Simulation summary

Mg2WO5 [Cmcm], (110) surface
functional: DFT (r2SCAN)
ionization potential: 6.66 eV

B-Ta2O5 (111) surface
functional: DFT (r2SCAN)
ionization potential: 7.63 eV